Simulation summary

compound & space group & case & theory & remark & result \\
\hline
OH-covered am-SiO2 in a rearranged geometry, with 4.1 × 10¹⁴ OH/cm² replaced by F & - & 1.45 nm² cell & r2SCAN+rVV10 & a rebuilt layer, which a real surface needn't reach; one patch of a glass that a learned potential made & mean atoms-in-molecules (AIM) charge by Bader partitioning for added F with Si coordination number 1 -0.86 e; average F-Si distance for added F with 1 bonded Si neighbors 1.567 Å \\
amorphous Al2O3 with 7.2 OH per nm² & - & intact adsorbed GaEt3, coverage 0.90 per nm² & r2SCAN on r2SCAN+rVV10 geometries & one small patch, and a learned potential made the glass; the surface is metastable, as it has a lower form & E_vac(with adsorbate) − E_vac(without adsorbate) 0.34 eV \\
one oxygen atom introduced into the amorphous Ta75Si25 structure & - & mean over cells, without zero-point energy & PBEsol on rescaled r2SCAN geometries & not checked against measurements; for H in metallic glasses such barriers are mostly above the measured ones; a learned potential made the glass & per-atom activation energy of the permeation coefficient with spin-triplet O2 gas as the reference -2.07 eV \\
gas-phase dissociation BMe2(OH2)⁺ → BMe(OH2) + CH3⁺ & - & - & ωB97M-V//ωB97X-D3(BJ) & not checked against measurements; a ligand is only loosely held, with no true bond & dissociation energy D_0 8.38 eV \\
wurtzite AlN alloyed with Nd at 8.33% of the cation sites & - & stress-free, one quasi-random Al44Nd4N48 cell & GGA-PBEsol & the same calculation in r2SCAN+rVV10 missed its lab check & electromechanical coupling factor kt² 7.9 % \\
the reaction SiClN(C(CH3)(NCH3))(CH3)* → SiN(C(CH3)(NCH3))(CH3)* + Cl* on Ru/Si-terminated CsCl-type RuSi(110) & - & - & r2SCAN+rVV10//rev-vdW-DF2 & the same calculation in rev-vdW-DF2 missed its lab check; the surface itself rearranges & activation energy (Ea) relative to the adsorbed reactant state 1.08 eV \\
HfO2 & Pca21 & interstitial H next to interstitial H, charge +1, spin 1/2, about C1 symmetry, nucleus: H with 1 O at 1.04 Å and 2 Hf at 2.30 to 2.50 Å, part of the defect and with the most spin & HSE06 hybrid DFT & this charge is never the stable one; the electron may be partly the host's own & ¹H Fermi contact coupling 44.7 MHz; T(¹H) (A∥ = A_iso + 2T) 21.8 MHz; Voronoi spin population of the atom 0.274 electrons; PAW-sphere s spin population of the atom 0.013 electrons; PAW-sphere p spin population of the atom 0.017 electrons \\
the gas-phase ion-pair formation e⁻ + AlHPh → AlH⁺ + Ph⁻ + e⁻ & - & - & ωB97M-V//ωB97X-D3(BJ) & not checked against measurements & thermodynamic threshold energy at 0 K 9.35 eV \\
(1 0 0) monoclinic CuAl surface & C2/m & outer planes as cut: Al/Cu/AlCu/Cu at depths of 0.0/0.1/1.2/2.3 Å, axes: 12.1 × 4.1 × 6.9 Å & optB88-vdW//rev-vdW-DF2 & not checked against measurements & surface formation energy 1.3 J m⁻² \\
reaction Mo(PF3)6(g) + 18 chd(g) → Mo(s) + 18 C6H6(g) + 6 PH3(g) + 18 HF(g) & - & chd: 1,3-cyclohexadiene & optB88-vdW//rev-vdW-DF2 & this method missed its lab check, putting depositions too far uphill & ΔE_elec of reaction 8.35 eV; ΔG_rxn (200 °C, each gas at 1 bar) -9.26 eV; ΔG_rxn (300 °C, each gas at 1 bar) -12.42 eV; ΔG_rxn (400 °C, each gas at 1 bar) -15.61 eV \\
amorphous Si3N4 with 4.3 NH2 and 4.3 NH per nm² & - & reaction Ru(tmm)(CO)3 → Ru(tmm)(CO)2* + CO (Ru(tmm)(CO)3 = tricarbonyl(trimethylenemethane)ruthenium) at a full inhibitor layer of acetic acid (bound by AcOH + NH2* → C2H3O2* + NH3; 4.3 per nm²), less one molecule per cell,, 1.16 nm² cell & r2SCAN+rVV10 & one patch of a glass that a learned potential made; the slab has a lower form & QTAIM charge of the reacting N atom at the transition state -1.93 e; QTAIM charge of the reacting Ru atom at the transition state 0.86 e; QTAIM charge of the reacting C atom at the transition state 1.11 e \\
gas-phase protolytic ligand exchange between TiBr4 and (CH3)2NNH2 forming Ti(CH3N(CH3)NH)Br3 and HBr & - & - & PW6B95-D3(BJ)//ωB97X-D3(BJ) & the same calculation in ωB97M-V missed its lab check on activation energies & activation enthalpy ΔH‡ at 298 K for the singlet pathway from isolated reactants 4.0 kJ/mol \\
p(2×2) asymmetric-dimer reconstruction of clean Si(100) & - & N atom (in C2H6N; bonded to 2 C, and to Si of the surface) of reacted SiH3(NMe2) (split into SiH3 (on Si) and C2H6N (on Si)), coverage 0.85 per nm² & r2SCAN ΔSCF on r2SCAN+rVV10 geometries & not checked against measurements; other products may be lower & core-level N 1s binding-energy shift (relative to N bonded to 2 C and Si in gaseous SiH3(NMe2)) -1.10 eV; initial-state part of the N 1s shift (relative to N bonded to 2 C and Si in gaseous SiH3(NMe2)) 1.06 eV; final-state (screening) part of the N 1s shift (relative to N bonded to 2 C and Si in gaseous SiH3(NMe2)) -2.16 eV \\
amorphous In-Ga-Zn oxide (In:Ga:Zn = 3:1:1) & - & O atom (bonded to 4 In at 2.14 to 2.27 Å), defect-free, quenched sample 2 & r2SCAN with semicore states & such values missed their lab check; a learned potential made the glass & nuclear quadrupole coupling constant C_Q of ¹⁷O 2.92 MHz \\
amorphous In-Ga mixed oxide with a molar In-to-Ga ratio of 3:1 & - & O atom (bonded to 3 In and 1 Ga at 1.86 to 2.25 Å), defect-free, quenched sample 4 & HSE06 on r2SCAN geometries & such values missed their lab check; a learned potential made the glass & nuclear quadrupole coupling constant C_Q of ¹⁷O 3.00 MHz \\
gaseous RuF2 & - & name: ruthenium difluoride & ωB97M-V//ωB97X-D3(BJ) & - & Ru(4d) character of the hole left by vertical ionisation 49 %; Ru(5s) character of the hole left by vertical ionisation 30 %; F(2p) character of the hole left by vertical ionisation 16 %; ionized-orbital character not attributable to occupied free-atom shells (vertical ionization) 5 %; RMS radius of the orbital vacated by vertical ionization 1.4 Å \\
gaseous Te(SiH3)Cl & - & name: chloro(silyl)tellurium & ωB97M-V//ωB97X-D3(BJ) & - & weight of Te-centered 5p orbitals in the relaxed anion's excess-electron orbital 67 %; weight of Cl-centered 3p orbitals in the relaxed anion's excess-electron orbital 27 %; RMS radius of the excess-electron orbital in the relaxed anion 2.1 Å \\
monoclinic InGaZnO4 & P2/m & Al-vacancy pair (Al(Ga)–V(O)), Ga and Zn ordered in rows, charge +2, C1 symmetry, local vibrational mode: the 3rd highest of 4, mostly of atoms other than the defect's Al & r2SCAN meta-GGA & its lab check passed, but had no case like this; the structure may be metastable in r2SCAN; may lie within the host's longitudinal optical band & harmonic vibrational frequency 734 cm-1 \\
amorphous In-Ga-Zn-O (In:Ga:Zn = 2:1:3) & - & O atom (bonded to 2 In, 1 Ga and 1 Zn at 1.91 to 2.38 Å), defect-free, quenched sample 1 & LAK on r2SCAN geometries & such values missed their lab check; a learned potential made the glass & nuclear quadrupole coupling constant C_Q of ¹⁷O 3.51 MHz \\
monoclinic (P21/c) ZrO2 with Sc on 12.5% of the cation sites and Nb on 12.5% of the cation sites & - & stress-free, one quasi-random Zr24Sc4Nb4O64 cell & r2SCAN+rVV10 & - & εr^S (static, mean) 21.1; lowest principal low-frequency permittivity at constant strain, electronic plus ionic 16.8; median principal value of the static relative permittivity tensor, constant strain 22.4; largest principal static dielectric constant at fixed strain 24.2 \\
reaction Ir(EtCp)(CO)2* + O* → Ir(cyclo[C(CHCH3)CHCHCHCH])(CO)2* + OH* on Ir(111) & - & - & RPBE//rev-vdW-DF2 & this method puts whole depositions too far uphill & reaction energy for separately adsorbed reactants and products -0.24 eV \\
wurtzite GaN & P63mc & Fe on Ga's site, charge -1, spin 2, about Cs symmetry, nucleus: Fe with 4 N at 2.03 to 2.06 Å, part of the defect and with the most spin & DD-PBE0 on HSE06 geometries & transition-metal guests' couplings missed their lab check; the orbital term is left out, and may be large & isotropic component of the ⁵⁷Fe A tensor -13.8 MHz; anisotropic ⁵⁷Fe hyperfine coupling constant b (A∥ = a + 2b) 5.69 MHz \\
two-atom system of uncharged Ne and Y in free space & - & lowest electronic state found & scalar-relativistic r2SCAN & - & highest occupied molecular orbital energy at a separation of 3 Å -3.14 eV; highest occupied molecular orbital energy at a separation of 3.25 Å -3.16 eV \\
bare Ru(0001) & - & RuO4 adsorbed on a full inhibitor layer of pivalic acid (bound by tBuCOOH → C5H9O2* + ½ H2; 3.8 per nm²), less one molecule per cell,, 1.57 nm² cell & transition-state theory on r2SCAN+rVV10 & not checked against measurements; the inhibitors move aside, over an unknown barrier; with estimated vibrations & Arrhenius E_des for intact molecular desorption at 250 °C 4.75 eV; lg(A/s⁻¹) for desorption of the undissociated molecule, T = 250 °C 17.7; common logarithm of k_des in s⁻¹ for the molecularly adsorbed species leaving intact at 150 °C -38.8; common logarithm of k_des in s⁻¹ for the molecularly adsorbed species leaving intact at 250 °C -28.0; common logarithm of k_des in s⁻¹ for the molecularly adsorbed species leaving intact at 350 °C -20.7 \\
amorphous In-Ga-Zn-O (In:Ga:Zn = 2:2:1) & - & O atom (bonded to 3 Ga and 1 Zn at 1.90 to 2.02 Å), defect-free, quenched sample 3 & LAK on r2SCAN geometries & such values missed their lab check; a learned potential made the glass & nuclear quadrupole coupling constant C_Q of ¹⁷O 2.10 MHz \\
hydroxylated monoclinic ZrO2(-111), with 4.5 bridging OH per nm² & - & reaction O-H* + Ru(tmm)(CO)3 → O-Ru(CO)3(tmm·H)* (Ru(tmm)(CO)3 = tricarbonyl(trimethylenemethane)ruthenium) at a full inhibitor layer of butanethiol (bound by BuSH + OH* → C4H9S* + H2O; 3.0 per nm²), 1.33 nm² cell, gas at 10 Pa & transition-state theory on ωB97M-V//r2SCAN+rVV10 & not checked against measurements; other bonds change too; the product can fall back, so it assumes a further step that takes 1 s; with estimated vibrations & log₁₀ of the net reaction rate per surface site (s⁻¹) at 150 °C, side reactions ignored -14.2; log₁₀ of the net reaction rate per surface site (s⁻¹) at 250 °C, side reactions ignored -14.0; log₁₀ of the net reaction rate per surface site (s⁻¹) at 350 °C, side reactions ignored -13.9 \\
asymmetric 40.5° grain boundary (5 -14 3)/(-5 -13 6) (Σ23) in bcc Nb & - & - & PBEsol + Landauer transport & the same calculation in r2SCAN missed its lab check; may depend on the cell's size; a form of nearly equal energy has another resistance & ASR (area-specific resistance) 0.749 fΩ m²; mean probability of electron backscattering into the (5 -14 3) grain for incidence from that grain 59.2 %; mean probability of electron backscattering into the (-5 -13 6) grain for incidence from that grain 58.7 %; Landauer conductance divided by cross-sectional area 0.7876 ×10¹⁵ S/m² \\
RuO4 precursor or reactant on an unpassivated β-Mo2N(001) surface & - & coverage 0.69 per nm², intact & r2SCAN+rVV10 & partly dissociated, with a bond stretched by over 18%; the surface is metastable, as it has a lower form & q_ads (Bader, net) -2.65 e; adsorbate-induced work-function shift, Δφ 0.73 eV \\
wurtzite-type GaN with strontium substituted on 4.17% and titanium on 4.17% of the cation sites & - & stress-free, one quasi-random Ga44Sr2Ti2N48 cell & r2SCAN+rVV10 & not checked against measurements & static dielectric constant perpendicular to c at fixed strain 10.22; ε∥(0) for E ∥ c at fixed strain 11.50 \\
gas-phase reaction GeCl3(OEt) → GeCl3 + OEt & - & - & CCSD(T)//PBE0-D3(BJ) & not checked against measurements & DH_298 (bond dissociation enthalpy) 374.1 kJ/mol \\
amorphous In-Ga-Zn oxide (In:Ga:Zn = 2:1:2) & - & O atom (bonded to 3 In and 1 Ga at 1.94 to 2.49 Å), defect-free, quenched sample 2 & HSE06 on r2SCAN geometries & such values missed their lab check; a learned potential made the glass & nuclear quadrupole coupling constant C_Q of ¹⁷O 2.88 MHz \\
gaseous W(PF3) & - & name: (trifluorophosphine)tungsten & ωB97X-D3(BJ) & a ground state's spin is unsure & zero-point energy 0.266 eV; ω_min (harmonic) 82 cm-1; highest harmonic vibrational frequency 890 cm-1 \\